Calculations on RhCaH₇ [Cm] with r²SCAN yield a dS/dΩ of the strongest Raman line within 1800–2800 cm⁻¹ of 1022.7 10⁻⁹ per cm and steradian.

Calculations on RhCa₂RbH₈ [P-3m1] with r²SCAN yield a dS/dΩ of the strongest Raman line within 1800–2800 cm⁻¹ of 497.9 10⁻⁹ per cm and steradian.